Q: What does r²SCAN-L give for Cs$_4$IrO$_4$ (C2/m)?
A: The net magnetization is 0.33 μB/atom.

Q: What does PBEsol give for FrLuS2 (R-3m)?
A: The ΔE$_f$ is -1.80 eV per atom.